At the r²SCAN level, ZnS (P6_3/mmc, no. 194) shows a calculated energy band gap of 1.97 eV. Measurements on ZnS (sphalerite, F-43m) find a band gap of 3.6 eV (at Γ).

According to r²SCAN, the Hf5NiSb3(21-30) surface (P6_3/mcm, no. 193) (no spin) has an E_vac − EF of 4.09 eV.

At the HSE06 level, KLi5Nb6O12 (P31m, no. 157) shows a calculated energy band gap of 1.19 eV.

According to r²SCAN, the Ba2Al2S5(010) surface (C2/c, no. 15) has a γ_surf of 0.41 J m-2.

At the HSE06 level, Na2CeO3 (C2/c, no. 15) shows a calculated minimum vertical gap between the valence and conduction bands of 4.36 eV and a bandgap calculated with spin–orbit coupling (SOC) of 4.27 eV.

According to r²SCAN, Rh3SnBi (Pnma, no. 62) has a crystallographic density Dx of 11.66 g cm⁻³, an energy above the convex hull of competing phases of 34 meV per atom, a cohesive energy (E_coh) of 4.64 eV atom⁻¹ and a D(EF) of 0.53 per eV per atom.

At the r2SCAN+rVV10 level, Cs7SbTe2 (P2/m) shows an incompressibility of 12 GPa.

According to r2SCAN+rVV10, the Na2HgSn2F12(01-12) surface (R-3, no. 148) has an IP of 8.93 eV.